Calculated properties

rock-salt MnN, H_N, substituted fraction x = 1/16 by HSE06 (remark: not the ground state) → substitution energy 0.49 eV